r2SCAN+rVV10 predicts that the etch step (*N)SiF3 + HF(g) → *NH + SiF4(g) (HF breaking the last Si-N back bond; once the site has reacted with 2 HF) on amorphous Si₃N₄ substrate covered with NH₂ at 4.3 per nm² and NH at 4.3 per nm² (at the Si atom initially coordinated to three F at 1.58, 1.58 and 1.58 Å and one N at 1.67 Å, breaking the 1.67 Å bond, 1.16 nm² supercell) (remark: its edge-sharing tetrahedra may be unusually reactive; one patch of a glass that a learned potential made; one site of one small amorphous model; the surface is metastable, as it has a lower form) has a length of the newly formed N–H bond in the product of 1.01 Å.